With DFT-PBEsol, we obtain for AlAgNiCo in Pmm2, no. 25 a bulk modulus B$_0$ of 159 GPa.
Calculations on Cs$_4$PI in R$\bar{3}$m, no. 166 with hybrid DFT (HSE06) yield a bulk modulus B$_0$ of 7 GPa.
With hybrid DFT (HSE06), we obtain for CuPd$_2$Pt in Cmmm, no. 65 a bulk modulus B$_0$ of 192 GPa.
Calculations on BeCu2GeTe4 in I-42m with DFT-PBEsol yield a bulk modulus B$_0$ of 58 GPa.
With MACE-MPA-0 (machine-learned potential), we obtain for Ni$_5$V in Cmmm, no. 65 a bulk modulus B$_0$ of 214 GPa.
Calculations on Cu$_3$AuCa$_2$ in Cm, no. 8 with PET-OMat-S (machine-learned potential) yield a bulk modulus B$_0$ of 60 GPa.
Calculations on ordered Na$_{0.75}$Li$_{0.25}$Cl in Imm2, no. 44 with hybrid DFT (HSE06) yield a bulk modulus B$_0$ of 21 GPa.
Calculations on Ru$_2$ZrSi$_2$ in I4/mmm, no. 139 with DFT-PBEsol yield a bulk modulus B$_0$ of 203 GPa.